Calculated properties

thermal-mode ALD of Ti$_5$Si$_3$, step 1 TiF$_4$, step 2 SiH$_3$N(CH$_3$)$_2$, on the Ti$_5$Si$_3$(0001) growth surface with both Si and Ti in the terminating layer, doses: 10 Pa for 2 s then 100 Pa for 10 s, with 5 s purges by a mean-field microkinetic model on r2SCAN+rVV10//rev-vdW-DF2 (worse than guessing on published processes) (remark: this model missed its lab check; some by-products' volatility is assumed; no growth of Ti5Si3, with solid Si3N4 favoured; that may be false, as this functional puts deposition too far uphill) -> net Si growth per cycle (300 °C) 0.00 atoms/nm², net Ti growth per cycle (300 °C) 0.00 atoms/nm²